Computed values

rev-vdW-DF2 run on diffusion of the Si vacancy in bulk tetragonal MoSi2 (remark: the same calculation in r2SCAN missed its lab check) finished: migration barrier = 0.51 eV
ωB97M-V without VV10//ωB97X-D3(BJ) run on gaseous SOCl, name: chlorooxosulfur finished: dipole moment = 1.60 D
harmonic transition-state theory on rev-vdW-DF2 run on elementary step CH3CH* + O* → CH3C* + OH* on Rh(111) (remark: this method missed its lab check on barriers; only an estimate, as no saddle converged) finished: log10 of the forward rate constant in s⁻¹ (200 °C, per site at unit coverages) = 6.0, log10 of the forward rate constant in s⁻¹ (300 °C, per site at unit coverages) = 7.3, log10 of the forward rate constant in s⁻¹ (400 °C, per site at unit coverages) = 8.2, log10 of the backward rate constant in s⁻¹ (300 °C, per site at unit coverages) = 2.8
HISS run on wurtzite AlN (P63mc, No. 186), Zr(Al), net spin 0 μB at charge +1 and 1 μB at charge 0 (remark: such barriers missed their lab check, and real ones can be far lower) finished: Marcus capture barrier (electron capture at charge +1) = 0.14 eV
PBEsol ΔSCF on r2SCAN+rVV10 geometries run on Ru(0001) surface with a 1/4 ML p(2×2) oxygen adlayer in hcp hollow sites, surface O atom (bonded to Ru, and to P of the adsorbate; 0.9 Å above the adsorbate-free surface's top heavy atom) beside reacted PCl3 (split into ClP (on O and Ru) and 2 × Cl (on Ru)), coverage 0.99 per nm² (remark: its lab check passed, but had no case like this; other products may be lower) finished: core-level O 1s binding energy (from the Fermi level, calibrated to one measured line) = 529.90 eV
ωB97M-V//ωB97X-D3(BJ) run on gaseous GaMe(nBu), name: butyl(methyl)gallium finished: Ga 4p share of the orbital emptied by vertical ionization = 44 %, Ga 4s share of the orbital emptied by vertical ionization = 21 %, C 2p share of the orbital emptied by vertical ionization = 19 %, H 1s share of the orbital emptied by vertical ionization = 5 %, share of the orbital emptied by vertical ionization that lies outside the free atoms' occupied shells = 6 %, root-mean-square radius of the orbital emptied by vertical ionization = 1.9 Å
HSE06 run on alpha-quartz SiO2 (P3221), B on Si's site next to N on O's site, charge +1, spin 1/2, about C1 symmetry, nucleus: B with 2 O at 1.32 to 1.33 Å and 1 N at 1.54 Å, part of the defect, 1.54 Å from the atom with the most spin (remark: in a test radical the isotropic part was over 25% off the all-electron value) finished: isotropic ¹¹B hyperfine coupling a = -21.1 MHz, axial ¹¹B hyperfine coupling b (A∥ = a + 2b) = 2.77 MHz
transition-state theory on optB88-vdW//r2SCAN+rVV10 run on a-MoO3 with 4.1 OH/nm² (Mo native oxide model), reaction O-H* + Ru(dmpd)2 → O-Ru(dmpd)* + Hdmpd (Ru(dmpd)2 = bis(2,4-dimethylpentadienyl)ruthenium), 1.46 nm² cell, gas at 10 Pa (remark: r2SCAN+rVV10 missed its lab check on sticking probabilities; a structure isn't fully relaxed; an upper limit; from a constrained structure, not a true saddle; includes a surface proton's move; its electronic state is in doubt; one patch of a glass that a learned potential made; with estimated vibrations) finished: Arrhenius activation energy of the reaction from the adsorbed state (250 °C) = 1.53 eV, log10 of the rate constant of the reaction from the adsorbed state in s⁻¹ (250 °C) = -2.1
LAK on r2SCAN geometries run on amorphous mixed oxide of indium, gallium and zinc in the atomic proportions 3:1:1, O atom (neighbours Ga at 1.89 Å (which has 5 O), In at 2.03 Å (4 O), In at 2.17 Å (5 O); 2.61 Å from the defect) at an O vacancy (charge +2; the missing O was bonded to 4 In; nearest metals In at 2.4 Å, Ga at 2.4 Å, In at 2.6 Å, In at 2.7 Å and In at 2.7 Å) (remark: such values missed their lab check; a learned potential made the glass; the structure isn't a minimum in HSE06) finished: quadrupole coupling C_Q of ¹⁷O = 5.95 MHz, field-gradient asymmetry η = 0.36
optB88-vdW//PBE0-D3(BJ) run on gas-phase reaction CH3CH(CH3)CH3 → CH3C(CH3)CH3 + H (remark: not checked against measurements) finished: reaction enthalpy at 298 K = 388.8 kJ/mol
ωB97X-D3(BJ) run on gaseous BClBr2, name: dibromochloroborane finished: B-Cl distance = 1.733 Å, B-Br distance (center to ligand) = 1.896 Å, Br-B-Br angle = 120 degrees, Br-B-Cl angle = 120 degrees
RPBE on rescaled r2SCAN geometries run on NiSi (Pnma), free-standing 0.42 nm diameter [100] nanowire, 6 atoms per repeat, as Ni3Si3 (remark: partly reconstructed from the ideal cut) finished: computed band gap = 0.24 eV [lab value: undoped NiSi (Pnma): band gap 0 eV (metallic, no gap)]
LAK on r2SCAN geometries run on amorphous In2O3, In atom (neighbours O at 2.11, 2.15, 2.21, 2.25 and 2.31 Å; H at 1.90 Å; nearest metal In at 3.18 Å; 1.9 Å from the defect) at interstitial H (charge -1; as H on metal; nearest metals In at 1.9 Å, In at 2.0 Å, In at 2.8 Å, In at 2.8 Å and In at 3.1 Å) (remark: such values missed their lab check, which had only other elements; a learned potential made the glass; usually not the lowest form at this charge; includes a lasting rearrangement of the glass) finished: quadrupole coupling C_Q of ¹¹⁵In = -187 MHz, field-gradient asymmetry η = 0.63
transition-state theory on optB88-vdW//r2SCAN+rVV10 run on pristine Mo(110), bis(diethylamino)silane adsorbed on a full inhibitor layer of butanethiol (bound by BuSH → C4H9S* + ½ H2; 5.9 per nm²), less one molecule per cell,, 1.54 nm² cell, gas at 10 Pa (remark: not checked against measurements; with estimated vibrations) finished: log10 of the equilibrium fractional coverage by the intact molecule, ignoring reactions (250 °C) = -8.3
LDA run on LaLuO3 crystallized in a perovskite lattice, (001) film at -3% biaxial strain, space group P21/m, pseudocubic axes a ≤ b, single domain at 0 K and fixed strain (remark: not checked against measurements) finished: mean static permittivity = 31.4, static permittivity normal to the film = 35.2, static permittivity along a = 21.0, static permittivity along b = 37.9, static permittivity along c = 35.2
r2SCAN run on zinc-blende GaAs (F-43m), vacancy of As, charge -1 (remark: the vacancy's electrons may be shared out unevenly) finished: Bader charge of Ga (one atom 2.0 Å from the defect's centre) = 0.47 e, Bader charge of Ga (mean over 3 atoms 2.1 Å from the defect's centre) = 0.46 e, Bader charge of As (mean over 4 atoms 3.7 Å from the defect's centre) = -0.65 e, Bader charge of As (mean over 8 atoms 4.0 Å from the defect's centre) = -0.67 e, Bader charge of Ga (mean over 4 atoms 4.8 Å from the defect's centre) = 0.65 e